Within MACE-MPA-0+D3(BJ) (machine-learned potential), ordered Cd0.625Zn0.375S [Cm] is found to have a bulk modulus B0 of 64 GPa.
Within SevenNet-0 (machine-learned potential), SrCaSn2O6 [P4/mmm] is found to have a bulk modulus B0 of 143 GPa.
In2GaBSb4 [Pm] was studied in PET-OMat-S (machine-learned potential), where its bulk modulus B0 equals 46 GPa.
Within vdW-DF2, double perovskite Cs2NaScCl6 is found to have a bulk modulus B0 of 25 GPa.